Calculated properties

1. an extra Co atom in amorphous SiOCN with 11% H, charge 0, mean over cells' lowest sites: r2SCAN meta-GGA (remark: this method missed its lab check; the glass is a bond-switching model) distance from Co to its nearest atom 1.92 Å